Calculated properties

* silylated SiO<sub>2</sub> (α-cristobalite, (101) face) with 2.4 –OSi(CH₃)₃ and 2.4 residual OH per nm², surface Si atom (bonded to O and 2 C, and to O of the adsorbate; 1.3 Å below the adsorbate-free surface's top heavy atom) beside reacted HCOOH (turned into C2H5O2 (with CH3 from the slab, on Si)), coverage 0.61 × 10¹⁴ cm⁻²: HSE06 ΔSCF on r²SCAN+rVV10 geometries (remark: its lab check passed, but had no case like this; one of several forms of this termination; other products may be lower) Si 2p3/2 binding energy (referenced to the vacuum level of the adsorbate-free surface, calibrated to one measured line) 106.57 eV, Si 2p3/2 binding energy shift relative to the substrate peak -1.29 eV
* clean (100) surface of silicon with p(2×2) ordering of buckled dimers, surface Si atom (bonded to 3 Si, and to N of the adsorbate; 0.4 Å below the adsorbate-free surface's top heavy atom) beside intact adsorbed HNEt2, coverage 0.85 × 10¹⁴ cm⁻²: r²SCAN ΔSCF on r²SCAN+rVV10 geometries Si 2p3/2 binding energy (referenced to the vacuum level of the adsorbate-free surface, calibrated to one measured line) 104.94 eV, Si 2p3/2 binding energy shift relative to the substrate peak 0.70 eV, ΔBE_initial(Si 2p3/2) vs. substrate peak 0.56 eV, final-state contribution to the Si 2p3/2 core-level shift relative to the substrate peak 0.14 eV